Computed values

Task: estimate the HSE06-D3(BJ)//r2SCAN+rVV10 with a ωB97M-V cluster correction result for the etch step (*Si)(*SiH)SiCl2 + HCl(g) → (*Si)SiCl3 + *SiH2 (HCl breaking the Si-Si chain bond; once the site has reacted with 1 HCl) on Si(110):H (1 H per top Si) (1.25 nm² surface cell) (remark: not checked against measurements).
Answer: initial-state adsorption energy Ead (negative for binding) -0.18 eV and product energy relative to the separated reactants 0.41 eV